Simulation summary

When SrGeF in R-3m (+6.75% shear strain between [1-100] and [11-20]) is calculated with HSE06, the calculated bandgap is 1.0 eV.
We ran revTPSS on IrSbTe in P2_1/c and found that its calculated bandgap is 0.0 eV.
We ran r²SCAN on Au4S3 in I41/amd and found that its mean atomic volume is 24 Å^3/atom.
When CaTaN2 (calcium tantalum nitride) in I4_1/amd is calculated with PET-OMAD-S (machine-learned potential), the bulk modulus is 209 GPa.